Within r2SCAN, Ta2V3O12 [Pbcn] is found to have a V/N of 16 Å3/atom. Within r2SCAN, tetragonal FePd₇(116) [I4/mmm] is found to have a WF of 4.9 eV. Within r²SCAN+rVV10, tetragonal Cd₉Te₇Se₂ [P-4m2] is found to have a V/N of 33 Å3/atom. Sr3(AsO4)2 [R-3m] was studied in r²SCAN+rVV10, where its shear modulus of elasticity equals 48 GPa and its modulus of elasticity equals 124 GPa.